Crystal, Case, Theory, Remark, Reaction energy of ligand uptake [eV]
clean β-Ga2O3(010) surface, "reaction GaCl3* + CH3CN(g) → GaCl3(CH3CN)* at a top Ga atom (originally bonded to 3 O), 1.37 nm² cell", ωB97M-V//r²SCAN+rVV10, "not checked against measurements; a state may be metastable; the surface is metastable, as it has a lower form", -0.23